Simulation summary

compound & symmetry & system & functional & remark & result \\
\hline
amorphous InGaZnO$_{4}$ surface at a coverage of 6.9 OH per nm² & - & surface Zn atom (bonded to 4 O; 2.5 Å below the adsorbate-free surface's top heavy atom) beside intact adsorbed InCl3, areal coverage of 0.86 per square nanometer & HSE06 ΔSCF on r²SCAN+rVV10 geometries & its lab check passed, but had no case like this; one small patch, and a learned potential made the glass; the surface is metastable, as it has a lower form; partly dissociated, with a bond stretched by over 18%; a bond of the surface opens & core-level Zn 2p3/2 binding-energy shift (relative to the substrate's own line) 0.17 eV \\
H$_{3}$O⁺-assisted cleavage of the Si–N bond of Si(NH$_{2}$)$_{3}$-NHSiH$_{3}$ (a Si3N4 model cluster) by HF in water & - & 3 additional explicit water molecules, 1 M preassociated etchant, associative pathway & ωB97M-V/SMD//B3LYP-D4 & this method missed its lab check & electronic energy of the product complex relative to the separated reactants -287.1 kJ/mol \\
threefold-coordinated Ga with a dangling bond, bonded to two As and one O, near the interface of Al$_{2}$O$_{3}$ on the Ga-terminated GaAs(001) surface & - & 0.5 Å into the GaAs from interface 2, the lower cation-terminated (001) face of GaAs against Al2O3, total charge +1, reaction: Ga-H + H in a bond of the channel → bare Ga + H2 & r2SCAN meta-GGA & one path at one site in one model; the bonds that change differ from those named; not checked against measurements & reverse barrier 1.10 eV \\
polar orthorhombic (Pca21) Hf0.5Zr0.5O2 with Y on 6.25% of the cation sites and compensating vacancies on 1.56% of the O sites & - & (111) film at +2% biaxial strain, one quasi-random Hf15Zr15Y2O63 cell, uniform polarization reversal with oxygen crossing the cation planes, through Pbcm & GGA-PBEsol & the same calculation in r2SCAN+rVV10 missed its lab check; real films switch at far lower fields & intrinsic coercive field from the path's steepest slope (forward) 18.9 MV/cm; intrinsic coercive field from the path's steepest slope (backward) 17.4 MV/cm \\
HfO$_{2}$:La (Pca2₁, 6.25% cation-site substitution, 1.56% of O sites vacant for charge balance) & - & zero pressure, one Hf$_{30}$La$_{2}$O$_{63}$ SQS & r²SCAN+rVV10 & - & volume per cation site 33.78 Å³; mean polar displacement of the anions from their fluorite sites 0.277 Å \\
quartz-type germanium dioxide & - & interstitial C, dopant-favourable growth limit, μ_C − μ_C(elemental) = 0 eV & r²SCAN with HSE06 band edges & a lower state may be missing; not checked against measurements & formation energy with Fermi level at valence band top (charge +2) -2.25 eV; formation energy with Fermi level at valence band top (charge +1) 0.86 eV; formation energy with Fermi level at valence band top (charge 0) 3.21 eV; formation energy with Fermi level in mid gap 3.21 eV \\
aminated m-HfO$_{2}$(001) with 3.8 bridging NH$_{2}$/nm² and 3.8 bridging OH/nm² & - & C atom (in C5H7O2; bonded to O and 2 C; one of 2 alike) of reacted acetylacetone (enol) (split into C5H7O2 (on Hf) and H (on N)), areal coverage of 0.95 per square nanometer & PBEsol ΔSCF on r²SCAN+rVV10 geometries & not checked against measurements; the surface is metastable, as it has a lower form; other products may be lower; less sure, as electrons probably drifted into a level that the hole pulls down & core-level C 1s binding-energy shift (relative to C bonded to O and 2 C in gaseous Hacac, 1.25, 1.43 and 1.50 Å from its heavy neighbours) -1.09 eV \\
loss of one H atom from adsorbed CH$_{3}$NH$_{2}$ to the surface, forming CH$_{2}$NH$_{2}$* and H*, on Al-terminated RuAl(100) & - & - & harmonic transition-state theory on r²SCAN+rVV10//rev-vdW-DF2 & the same calculation in rev-vdW-DF2 missed its lab check on barriers & log10 of the backward rate constant in s⁻¹ (300 °C, per site at unit coverages) 2.1; log10 of the reaction probability per collision from the gas (300 °C) -6.5 \\
HfO$_{2}$:Zr in the polar orthorhombic phase at 25% cation substitution, the dopants filling adjacent (010) cation planes in turn & - & unclamped Hf$_{24}$Zr$_{8}$O$_{64}$ supercell, homogeneous polarization inversion that interconverts the polar and nonpolar layers & r2SCAN meta-GGA & not checked against measurements & energy of the reversed state relative to the start, with the dopants left in place 0.0 meV per formula unit; spontaneous polarization (half the charge switched along c) 52.1 μC/cm² \\
[Au(NO$_{3}$)(H$_{2}$O)] dissolved in water & - & linear, singlet, ligand bound by 1 O; ligand, in any protonation state: nitrate & B3LYP-D4/C-PCM with 12 explicit outer waters & - & mean bond length from Au to the ligand's O 2.057 Å; mean bond length from Au to water 2.047 Å; number of hydrogen bonds donated to the outer waters 2; number of hydrogen bonds accepted from the outer waters 3 \\
an isolated pair of neutral Ge and Br atoms & - & lowest electronic state found, the interaction energy over the bare nuclei's repulsion & scalar-relativistic r²SCAN & not checked against measurements & screening function (0.6 Å apart) 0.0377; screening function (0.7 Å apart) 0.0246; screening function (0.8 Å apart) 0.0162; screening function (0.9 Å apart) 0.0110; screening function (1 Å apart) 0.00774; screening function (1.1 Å apart) 0.00551 \\
reaction Ni(dmap)2(g) + 2 SiH3Cl(g) → NiSi2(s) + 2 CH3N(CH3)CH2C(CH3)O(g) + 3 H2(g) + 2 HCl(g) & - & dmap: 1-dimethylamino-2-propoxide & rev-vdW-DF2 & this method missed its lab check, putting depositions too far uphill & electronic reaction energy 1.10 eV; reaction free energy with each gas at 1 bar (200 °C) -2.20 eV; reaction free energy with each gas at 1 bar (300 °C) -2.80 eV; reaction free energy with each gas at 1 bar (400 °C) -3.40 eV \\
wurtzite GaN co-doped with Be on 4.17% of cation sites and O on 4.17% of anion sites & - & fully relaxed, one Ga$_{46}$Be$_{2}$N$_{46}$O$_{2}$ SQS, uniform switching through the layered hexagonal (P6_3/mmc) structure & DFT-LDA & not checked against measurements & switching barrier 461.5 meV per formula unit; energy of the reversed state relative to the start, with the dopants left in place 1.0 meV per formula unit; spontaneous polarization (half the charge switched along c) 135.7 μC/cm² \\
AlHI on Al/Rh-terminated RhAl(110) & - & - & rev-vdW-DF2 & a bond is so stretched that an adsorbate may be little more than its pieces & net Bader charge on the adsorbate 0.79 e; work function change on adsorption (one adsorbate per 1.01 nm²) 0.09 eV; highest harmonic wavenumber of the adsorbate 1748 cm-1 \\
gas-phase reaction HfCpCl3 + Si(OH)(NH2)3 → Hf(OSi(NH2)3)CpCl2 + HCl & - & second reactant: a molecular model of a silanol on nitride; surface modeled: silicon nitride & PBE0-D3(BJ)//ωB97X-D3(BJ) & not checked against measurements & reaction enthalpy at 298 K -2.4 kJ/mol \\
antipolar orthorhombic (Pbca) HfO2 with Ce on 6.25% of the cation sites & - & clamped to the polar phase's (001) plane at 0% biaxial strain, in its own lowest orientation, one quasi-random Hf30Ce2O64 cell & r²SCAN+rVV10 & - & volume per cation site 33.31 Å³; mean in-plane stress (positive if tensile) -0.6 GPa \\
a random wurtzite Zn0.667Mg0.333O alloy & - & - & r2SCAN meta-GGA & - & mean Bader charge of Mg 1.74 e; mean Bader charge of Zn 1.28 e; mean Bader charge of O -1.43 e \\
clean copper (111) surface & - & ordered monolayer of the alkyne C14H26 (R-C≡CH → RCC* + ½ H2, R = dodecyl), 4.55 × 10¹⁴ molecules/cm², 1 per cell & BEEF-vdW on rev-vdW-DF2 geometries & this kind of calculation missed its lab check; such changes were mostly too negative & change in work function on coating -1.88 eV \\
hydroxylated anatase TiO2(001), with 4.7 terminal OH per nm² & - & C atom (in C6H18N3Ti; bonded to 3 H and N; one of 6 alike) of the adsorbed product of the step O-H* + Ti(NMe2)4 → O-Ti(NMe2)3* + HNMe2, coverage 0.78 per nm² & r²SCAN+rVV10 & the real surface's full reconstruction is left out; the product may have lower forms & bond length C-H 1.10 Å; bond length C-N 1.45 Å; height above the adsorbate-free surface's top heavy atom 2.5 Å \\
CH3C(CH2)NC(CH3)NCCH2 adsorbed on Ni-terminated δ-Ni2Si(100) (axes b < a < c) & - & - & detailed balance with unit sticking on rev-vdW-DF2 & this method missed its lab check on binding energies & log10 of the desorption rate constant in s⁻¹ (200 °C) -15.8; log10 of the desorption rate constant in s⁻¹ (300 °C) -9.3; log10 of the desorption rate constant in s⁻¹ (400 °C) -4.7 \\
gaseous Zr(SiH3)Cl2 & - & name: dichloro(silyl)zirconium & ωB97M-V//ωB97X-D3(BJ) & not checked against measurements & adiabatic ionization energy (the cation is rearranged) 7.07 eV \\
pseudomorphic Fe on Zn(0001) & - & - & rev-vdW-DF2 & the same calculation in r2SCAN+rVV10 missed its lab check on wetting & energy per atom to add monolayer 1 from the unstrained bulk metal (negative if it wets) 1.01 eV; energy per atom to add monolayer 2 from the unstrained bulk metal 0.02 eV; energy per atom to add monolayer 3 from the unstrained bulk metal 0.15 eV; change in surface energy from the first monolayer, against the bulk metal 2.71 J/m²; binding energy per atom of the first monolayer against free atoms (positive if bound) 4.02 eV; energy per atom to bury the first monolayer under the substrate's top layer -0.68 eV \\
electron-impact ion-pair formation from gas-phase NbOCl$_{2}$ giving NbCl$_{2}$⁺ and O⁻ & - & - & r²SCAN-D4//ωB97X-D3(BJ) & not checked against measurements & thermochemical threshold energy at 0 K 13.96 eV \\
the gas-phase dissociative ionization e⁻ + Mo(CO)2(PF3) → Mo(CO)(PF3)⁺ + CO + 2 e⁻ & - & - & B2GP-PLYP-D3(BJ)//ωB97X-D3(BJ) & not checked against measurements; a ground state's spin is unsure & thermochemical threshold energy at 0 K 9.97 eV \\
Os2Al3 & I4/mmm & interstitial Cl & r²SCAN + defect scattering theory & not checked against measurements & residual resistivity in the dilute limit (averaged over directions) 72.1 μΩ cm per at.%; residual resistivity in the dilute limit (along a) 28.3 μΩ cm per at.%; residual resistivity in the dilute limit (along c) 160 μΩ cm per at.% \\
wurtzite GaN with Lu on 8.33% of the cation sites & - & (0001) film at +2% biaxial strain, one quasi-random Ga44Lu4N48 cell, uniform polarization reversal through the layered hexagonal structure & r²SCAN+rVV10 & this method missed its lab check; real films switch at far lower fields & intrinsic coercive field from the path's steepest slope (forward) 33.9 MV/cm; intrinsic coercive field from the path's steepest slope (backward) 34.0 MV/cm \\
aqueous-phase [Cu(C$_{2}$H$_{8}$N$_{2}$)$_{2}$]+ & - & tetrahedral, singlet, ligand bound by 4 amine N; ligand, in any protonation state: ethylenediamine & ωB97M-V/SMD//B3LYP-D4 with 12 explicit outer waters & - & total intrinsic atomic orbital charge on the outer waters 0.00 e \\
amorphous oxide of In and Ga in the atomic ratio 3:1 & - & In atom (bonded to 6 O; 3.65 Å from the defect) at an O vacancy holding one H (charge -1; as H on metal; the missing O was bonded to 3 In and 1 Ga; nearest metals Ga at 1.6 Å, In at 2.3 Å, In at 2.6 Å, In at 3.0 Å and In at 3.6 Å) & LAK on r²SCAN geometries & such values missed their lab check, which had only other elements; a learned potential made the glass; it may ionize in a larger cell; metals trap two of the electrons, and in HSE06 such forms are almost never as stable as charge +1 & quadrupole coupling C_Q of ¹¹⁵In 77 MHz \\
CrB-type yttrium monosilicide & Cmcm, no. 63 & - & PBEsol + Boltzmann transport & the same calculation in r2SCAN missed its lab check & phonon-limited resistivity at 295 K (along a) 65.8 μΩ cm; phonon-limited resistivity at 295 K (along b) 34.9 μΩ cm; phonon-limited resistivity at 295 K (along c) 11.2 μΩ cm; phonon-limited resistivity at 295 K (averaged over directions) 22.6 μΩ cm \\
process BHI(g) + e⁻ → BI(g) + H⁺(g) + 2e⁻ & - & - & r²SCAN-D4//ωB97X-D3(BJ) & not checked against measurements & thermochemical threshold energy at 0 K 16.79 eV \\
clean cobalt (0001) surface & - & ordered monolayer of the phosphonic acid C4H11O3P (R-PO(OH)2 → RPO3* + H2, R = butyl), 3.81 × 10¹⁴ molecules/cm², 1 per cell & r²SCAN+rVV10 on rev-vdW-DF2 geometries & not checked against measurements & reaction energy per molecule (from the uncoated surface and the gas, negative if favourable) -1.28 eV; work function of the uncoated surface 5.11 eV \\
cubic tantalum (Ta) & Im-3m, no. 229 & freestanding 3.98-nm-thick (110)-oriented thin film, thickness of 17 atomic planes & r2SCAN meta-GGA & - & density of states at the Fermi level 1.19 states/(eV atom) \\